Computed values

- rhombohedral La4Ti3O12(10-14) on a monoclinic hafnium triselenide (001) substrate: r²SCAN+rVV10 work of interfacial separation 0.269 J m-2, shortest distance across the interface 2.94 angstrom, interface dipole potential 0.224 eV